rhombohedral CdGa2SiO6 (R3, rhombohedral) by PBEsol → elastic constant C44 54.04 GPa, highest zone-centre vibration of the computed cell 727.3 cm⁻¹, Poisson's ratio (Hill average) 0.337, longitudinal speed of sound in a polycrystal 6.939 km/s, transverse speed of sound in a polycrystal 3.441 km/s, elastic Debye temperature 534.1 K